Simulation summary

[HSE06 (partly with r²SCAN force constants) + T-matrix and Boltzmann transport] magnesium oxide, Zr_Mg defect, q = +1, S = 1/2, n_def = 1 × 10²⁰ cm⁻³, no scattering by free electrons or holes (remark: the same calculation in r2SCAN missed its lab check on dopants that give free carriers; leaves out scattering by the defect's spin or reorientation): mean phonon-defect scattering rate from the mass change alone (2 THz) = 0.98 ns⁻¹, mean phonon-defect scattering rate from the mass change alone (3 THz) = 9.1 ns⁻¹, mean phonon-defect scattering rate from the mass change alone (4 THz) = 93 ns⁻¹, mean phonon-defect scattering rate from the mass change alone (6 THz) = 110 ns⁻¹, mean phonon-defect scattering rate from the mass change alone (8 THz) = 31 ns⁻¹, mean phonon-defect scattering rate from the mass change alone (12 THz) = 20 ns⁻¹
[PBEsol (partly with r²SCAN force constants) + T-matrix and Boltzmann transport] aluminum antimonide, Ta_Al defect, neutral charge state, spin moment 2 μB, defect density 1×10²⁰ cm⁻³ (remark: the same calculation in r2SCAN missed its lab check; leaves out scattering by the defect's spin or reorientation): mean phonon-defect scattering rate from the mass change alone (0.5 THz) = 0.16 ns⁻¹, mean phonon-defect scattering rate from the mass change alone (1 THz) = 7.5 ns⁻¹, mean phonon-defect scattering rate from the mass change alone (1.5 THz) = 70 ns⁻¹, mean phonon-defect scattering rate from the mass change alone (2 THz) = 26 ns⁻¹, mean phonon-defect scattering rate from the mass change alone (3 THz) = 8.1 ns⁻¹
[HSE06 (partly with r²SCAN force constants) + T-matrix and Boltzmann transport] α-gallium oxide (space group R3̄c, rhombohedral), Ni_Ga defect, 1 × 10^20 defects per cm^3, each with charge -1 and 2 unpaired electrons, no phonon scattering by free carriers (remark: the same calculation in r2SCAN missed its lab check on dopants that give free carriers; leaves out scattering by the defect's spin or reorientation): mean phonon-defect scattering rate from the mass change alone (1.5 THz) = 0.0064 ns⁻¹, mean phonon-defect scattering rate from the mass change alone (2 THz) = 0.022 ns⁻¹, mean phonon-defect scattering rate from the mass change alone (3 THz) = 0.16 ns⁻¹, mean phonon-defect scattering rate from the mass change alone (4 THz) = 1.0 ns⁻¹, mean phonon-defect scattering rate from the mass change alone (6 THz) = 2.7 ns⁻¹, mean phonon-defect scattering rate from the mass change alone (8 THz) = 3.7 ns⁻¹
[r²SCAN + T-matrix and Boltzmann transport] c-boron nitride, H_N defect, 1 x 10^20 uncharged defects per cm³, hydrogen relaxed away from the ideal site (remark: this method missed its lab check): mean phonon-defect scattering rate from the mass change alone (3 THz) = 0.023 ns⁻¹, mean phonon-defect scattering rate from the mass change alone (4 THz) = 0.071 ns⁻¹, mean phonon-defect scattering rate from the mass change alone (6 THz) = 0.34 ns⁻¹, mean phonon-defect scattering rate from the mass change alone (8 THz) = 1.0 ns⁻¹, mean phonon-defect scattering rate from the mass change alone (12 THz) = 4.6 ns⁻¹, mean phonon-defect scattering rate from the mass change alone (16 THz) = 16 ns⁻¹
[PBEsol (partly with r²SCAN force constants) + T-matrix and Boltzmann transport] zinc-blende AlAs (space group F-43m), Ge on As's site, charge +1, 2 unpaired electrons, no free-carrier scattering, 1e20 defects/cm³ (remark: the same calculation in r2SCAN missed its lab check on dopants that give free carriers; leaves out scattering by the defect's spin or reorientation; rough, as its electronic state depends on the k-points; sensitive to a small gap between the defect's levels): mean phonon-defect scattering rate from the mass change alone (0.5 THz) = 1.9e-05 ns⁻¹, mean phonon-defect scattering rate from the mass change alone (1 THz) = 0.00035 ns⁻¹, mean phonon-defect scattering rate from the mass change alone (1.5 THz) = 0.0023 ns⁻¹, mean phonon-defect scattering rate from the mass change alone (2 THz) = 0.014 ns⁻¹, mean phonon-defect scattering rate from the mass change alone (3 THz) = 0.093 ns⁻¹, mean phonon-defect scattering rate from the mass change alone (4 THz) = 0.10 ns⁻¹
[HSE06 (partly with r²SCAN force constants) + T-matrix and Boltzmann transport] silicon, Sr_Si defect, 1E20 defects/cm3, defect charge +1 e, 1 unpaired e⁻, Sr relaxed away from the ideal site, free-carrier scattering not included (remark: the same calculation in r2SCAN missed its lab check on dopants that give free carriers; leaves out scattering by the defect's spin or reorientation; rough, as its spin state depends on the k-points; rough, as an atom is too loosely held to be harmonic): mean phonon-defect scattering rate from the mass change alone (1 THz) = 0.13 ns⁻¹, mean phonon-defect scattering rate from the mass change alone (1.5 THz) = 0.82 ns⁻¹, mean phonon-defect scattering rate from the mass change alone (2 THz) = 3.7 ns⁻¹, mean phonon-defect scattering rate from the mass change alone (3 THz) = 100 ns⁻¹, mean phonon-defect scattering rate from the mass change alone (4 THz) = 92 ns⁻¹, mean phonon-defect scattering rate from the mass change alone (6 THz) = 48 ns⁻¹
[PBEsol (partly with r²SCAN force constants) + T-matrix and Boltzmann transport] B3 aluminum phosphide, La_Al defect, with 1 × 10²⁰ cm⁻³ of charge-neutral defects (remark: the same calculation in r2SCAN missed its lab check; from a small supercell, whose images affect the defect strongly): mean phonon-defect scattering rate from the mass change alone (1 THz) = 1.0 ns⁻¹, mean phonon-defect scattering rate from the mass change alone (1.5 THz) = 9.8 ns⁻¹, mean phonon-defect scattering rate from the mass change alone (2 THz) = 120 ns⁻¹, mean phonon-defect scattering rate from the mass change alone (3 THz) = 88 ns⁻¹, mean phonon-defect scattering rate from the mass change alone (4 THz) = 48 ns⁻¹, mean phonon-defect scattering rate from the mass change alone (6 THz) = 42 ns⁻¹
[HSE06 (partly with r²SCAN force constants) + T-matrix and Boltzmann transport] zincblende silicon carbide, Li_C defect, defect charge +1, 2S = 2, off-center Li (vacancy-interstitial-like geometry), n_def = 1×10²⁰ cm⁻³, phonon-carrier scattering not included (remark: the same calculation in r2SCAN missed its lab check on dopants that give free carriers; leaves out scattering by the defect's spin or reorientation; from a small supercell, whose images affect the defect strongly; rough, as a distortion around the defect is nearly unstable): mean phonon-defect scattering rate from the mass change alone (2 THz) = 0.0021 ns⁻¹, mean phonon-defect scattering rate from the mass change alone (3 THz) = 0.011 ns⁻¹, mean phonon-defect scattering rate from the mass change alone (4 THz) = 0.035 ns⁻¹, mean phonon-defect scattering rate from the mass change alone (6 THz) = 0.19 ns⁻¹, mean phonon-defect scattering rate from the mass change alone (8 THz) = 0.78 ns⁻¹, mean phonon-defect scattering rate from the mass change alone (12 THz) = 1.5 ns⁻¹
[HSE06 (partly with r²SCAN force constants) + T-matrix and Boltzmann transport] monoclinic zirconia (space group P2₁/c, monoclinic), C_O defect, three-coordinate oxygen site, charge state -2, defect density 1 × 10^20 cm^-3, without electron-phonon scattering (remark: the same calculation in r2SCAN missed its lab check on dopants that give free carriers; the host's anharmonic force constants fit less well than usual): mean phonon-defect scattering rate from the mass change alone (1.5 THz) = 0.0010 ns⁻¹, mean phonon-defect scattering rate from the mass change alone (2 THz) = 0.0034 ns⁻¹, mean phonon-defect scattering rate from the mass change alone (3 THz) = 0.023 ns⁻¹, mean phonon-defect scattering rate from the mass change alone (4 THz) = 0.40 ns⁻¹, mean phonon-defect scattering rate from the mass change alone (6 THz) = 1.7 ns⁻¹, mean phonon-defect scattering rate from the mass change alone (8 THz) = 11 ns⁻¹
[PBEsol (partly with r²SCAN force constants) + T-matrix and Boltzmann transport] alpha-alumina, vanadium substitutional on Al, defect charge +2, concentration 1e20 cm⁻³, carrier-phonon scattering not included (remark: the same calculation in r2SCAN missed its lab check on dopants that give free carriers): mean phonon-defect scattering rate from the mass change alone (2 THz) = 0.069 ns⁻¹, mean phonon-defect scattering rate from the mass change alone (3 THz) = 0.43 ns⁻¹, mean phonon-defect scattering rate from the mass change alone (4 THz) = 1.8 ns⁻¹, mean phonon-defect scattering rate from the mass change alone (6 THz) = 29 ns⁻¹, mean phonon-defect scattering rate from the mass change alone (8 THz) = 57 ns⁻¹, mean phonon-defect scattering rate from the mass change alone (12 THz) = 27 ns⁻¹
[PBEsol (partly with r²SCAN force constants) + T-matrix and Boltzmann transport] zinc telluride, C_Te defect, defect charge -2, concentration 1e20 cm⁻³, carrier-phonon scattering not included (remark: the same calculation in r2SCAN missed its lab check on dopants that give free carriers): mean phonon-defect scattering rate from the mass change alone (0.5 THz) = 0.074 ns⁻¹, mean phonon-defect scattering rate from the mass change alone (1 THz) = 1.3 ns⁻¹, mean phonon-defect scattering rate from the mass change alone (1.5 THz) = 9.6 ns⁻¹, mean phonon-defect scattering rate from the mass change alone (2 THz) = 32 ns⁻¹
[HSE06 (partly with r²SCAN force constants) + T-matrix and Boltzmann transport] diamond (carbon), Te_C defect, q = +1, S = 1/2, n_def = 1 × 10²⁰ cm⁻³, no scattering by free electrons or holes (remark: the same calculation in r2SCAN missed its lab check on dopants that give free carriers; leaves out scattering by the defect's spin or reorientation; from a small supercell, whose images affect the defect strongly): mean phonon-defect scattering rate from the mass change alone (4 THz) = 7.1 ns⁻¹, mean phonon-defect scattering rate from the mass change alone (6 THz) = 140 ns⁻¹, mean phonon-defect scattering rate from the mass change alone (8 THz) = 890 ns⁻¹, mean phonon-defect scattering rate from the mass change alone (12 THz) = 100 ns⁻¹, mean phonon-defect scattering rate from the mass change alone (16 THz) = 60 ns⁻¹, mean phonon-defect scattering rate from the mass change alone (24 THz) = 75 ns⁻¹
[r²SCAN + T-matrix and Boltzmann transport] zinc-blende GeSi (space group F-43m), Au on Ge's site, ordered model, charge +1, no free-carrier scattering, 1e20 defects/cm³ (remark: this method missed its lab check on dopants that give free carriers; rough, as its electronic state depends on the k-points; the real, disordered material conducts heat much less well): mean phonon-defect scattering rate from the mass change alone (0.5 THz) = 0.030 ns⁻¹, mean phonon-defect scattering rate from the mass change alone (1 THz) = 0.65 ns⁻¹, mean phonon-defect scattering rate from the mass change alone (1.5 THz) = 6.2 ns⁻¹, mean phonon-defect scattering rate from the mass change alone (2 THz) = 83 ns⁻¹, mean phonon-defect scattering rate from the mass change alone (3 THz) = 56 ns⁻¹, mean phonon-defect scattering rate from the mass change alone (4 THz) = 38 ns⁻¹
[r²SCAN + T-matrix and Boltzmann transport] wurtzite ZnO (space group P63mc), Cr on Zn's site, charge +2, 2 unpaired electrons, no free-carrier scattering, 1e20 defects/cm³ (remark: this method missed its lab check on dopants that give free carriers; leaves out scattering by the defect's spin or reorientation; the longest shear waves are probably too slow): mean phonon-defect scattering rate from the mass change alone (0.5 THz) = 0.00051 ns⁻¹, mean phonon-defect scattering rate from the mass change alone (1 THz) = 0.0077 ns⁻¹